Simulation summary

| Formula | Symmetry | Method | Formation enthalpy [eV per atom] |
|---|---|---|---|
| Al5CsIr8Pt4Sc9Te2 | P3m1, trigonal | DFT (r2SCAN) | -1.13 |
| BGeNaO8Si2 | P-1, triclinic | r2SCAN+rVV10 | -2.60 |
| KBaSb | F-43m | r2SCAN+rVV10 | -0.96 |
| C3Pb2TaZr3 | P3m1, trigonal | DFT (r2SCAN) | -0.68 |
| Cd3Li8PbS15Sn4 | Pm, monoclinic | DFT (r2SCAN) | -0.95 |
| HfO3Zn | R-3, rhombohedral | HSE06+D3 | -2.71 |
| LaZrO2N | Pnma | DFT (r2SCAN) | -3.04 |
| O6RuTi2 | Pmma, orthorhombic | DFT (r2SCAN) | -2.59 |